DFT results

According to TASK, Pd substituting for Li in LiLa2FeO6 in R-3 (1 in 4) (remark: not the ground state) has a total magnetic moment per cell of 15.01 μ_B and a maximum site-projected spin moment of 3.474 μ_B. According to LDA, tantalum substituting for thorium in Rb2Li2ThO4 in C2/m, no. 12 (25% Ta-doped) (remark: doubtful: the moment doesn't fit the electron count, so bands are partly filled on this k-mesh) has a total magnetic moment per cell of 0.782 μ_B and a maximum site-projected spin moment of 0.172 μ_B. According to PBEsol, molybdenum substituting for tantalum in Mg4AlTaO8 in F-43m, no. 216 (sublattice concentration 1/4) has a total magnetic moment per cell of 1 μ_B and a maximum site-projected spin moment of 0.520 μ_B. According to PBEsol, phosphorus substituting for oxygen (next to 1 Hf and 2 Ti) in HfTi2GeO8 in Immm, no. 71 (sublattice concentration 1/32) has a total magnetic moment per cell of 1 μ_B and a maximum site-projected spin moment of 0.433 μ_B. At the r2SCAN level, Si substituting for N (site 3 of 3) in alpha-P3N5 in C2/c (1 in 30) shows a total magnetic moment per cell of 1 μ_B and a maximum site-projected spin moment of 0.274 μ_B. According to r2SCAN, a neutral vacant chromium site (site 3 of 3) in CsCr5S8 in C2/m, no. 12 (calculated in a cell of 28 atoms) (remark: not the ground state) has a total magnetic moment per cell of 24 μ_B and a maximum site-projected spin moment of 2.856 μ_B. According to LDA, carbon substituting for nitrogen (next to 3 Hf and 3 V) in HfV3Ga2N2 in P3m1, no. 156 (sublattice concentration 1/8) (remark: doubtful) has a total magnetic moment per cell of 0.020 μ_B. According to PBEsol, a neutral vacant oxygen site in BaFeTeO6 in P312, no. 149 (calculated in a cell of 27 atoms) has a total magnetic moment per cell of 8 μ_B and a maximum site-projected spin moment of 2.655 μ_B. According to r2SCAN+rVV10, a neutral lithium interstitial in CsAgPbF6 in P312, no. 149 (calculated in a cell of 27 atoms) has a total magnetic moment per cell of 1 μ_B and a maximum site-projected spin moment of 0.194 μ_B. At the r2SCAN level, scandium substituting for titanium (site 2 of 2) in BaTiO3 in C2221, no. 20 (sublattice concentration 1/6) (remark: doubtful) shows a total magnetic moment per cell of 1 μ_B and a maximum site-projected spin moment of 0.468 μ_B. According to N12, a neutral vacant sulfur site (next to 3 Ti) in HfTiS4 in P21/m, no. 11 (calculated in a cell of 36 atoms) (remark: doubtful: the moment doesn't fit the electron count, so bands are partly filled on this k-mesh) has a total magnetic moment per cell of 0.832 μ_B and a maximum site-projected spin moment of 0.408 μ_B. According to BEEF-vdW, titanium substituting for tin in NiAs-type SnCu (sublattice concentration 1/16) (remark: doubtful: the run may have ended in a false, metastable or unconverged electronic or spin state) has a total magnetic moment per cell of 0.002 μ_B and a maximum site-projected spin moment of 0.000 μ_B. At the LDA level, Pb substituting for Al in KAg2AlF6 in R-3 (1 in 4) shows a total magnetic moment per cell of 1 μ_B and a maximum site-projected spin moment of 0.152 μ_B. At the LDA level, a neutral native aluminum interstitial in BaAl2S4 in P4/nbm, no. 125 (calculated in a cell of 28 atoms) shows a total magnetic moment per cell of 0.999 μ_B and a maximum site-projected spin moment of 0.125 μ_B. At the r2SCAN+rVV10 level, molybdenum substituting for strontium (12-fold site) in Ruddlesden–Popper Sr3Ti2O7 in I4/mmm, no. 139 (sublattice concentration 1/12) shows a total magnetic moment per cell of 4 μ_B and a maximum site-projected spin moment of 2.721 μ_B. At the PBEsol+U level, barium substituting for cesium in CsFeF4 in Pbcm, no. 57 (sublattice concentration 1/4) (remark: not the ground state) shows a total magnetic moment per cell of 19 μ_B and a maximum site-projected spin moment of 4.449 μ_B.